Computed values

r²SCAN predicts that Rh4GeAs3 (Pm) has a DOS at the Fermi level of 0.40 per eV per atom.
r²SCAN predicts that CoNi5Pt2 (I4/mmm) has a DOS at the Fermi level of 1.03 per eV per atom.
r²SCAN gives CaYAgAu (F-43m) a DOS at the Fermi level of 0.68 per eV per atom.
r²SCAN predicts that Rh2As (Pnma) has a DOS at the Fermi level of 0.67 per eV per atom.
r²SCAN gives HfZrSbAs (P-3m1) a DOS at the Fermi level of 0.26 per eV per atom.
r²SCAN gives V5Cr4Au (P4/mmm) a DOS at the Fermi level of 0.81 per eV per atom.
r2SCAN+U gives Mn3O2F4 (P2_1/c) a DOS at the Fermi level of 0.048 per eV per atom.
r²SCAN predicts that CuNi3Sn2S8 (Imm2) has a DOS at the Fermi level of 0.42 per eV per atom.